With LDA (VWN), we obtain for rutile tin(IV) oxide (external pressure of 8 GPa) a calculated VBM–CBM gap of 1.07 eV. In the lab, SnO2 (rutile, P42/mnm) at ambient pressure shows a band gap of 3.5 eV.